Computed values

Q: What does r2SCAN meta-GGA give for CaCo2RhSi2 (Imma)?
A: The principal EFG component Vzz at the Ca site is 2.88 ×10²¹ V/m², the electric field gradient asymmetry η at the calcium nucleus is 0.02, the magnitude of e²qQ/h at the Ca site is 2.84 MHz, the position of the highest-frequency peak in the calcium NQR spectrum is 0.609 MHz, the principal EFG component Vzz at the Co site is -2.23 ×10²¹ V/m² and the electric field gradient asymmetry η at the cobalt nucleus is 0.99.